formula  space group  theory  density of states within about 0.4 eV of the Fermi level [states/eV per atom]
La$_6$NbO$_{12}$  No. 148  DFT (PBEsol)  0.838
Ni$_2$Pd$_4$Ge$_3$  No. 38  optB86b-vdW  0.365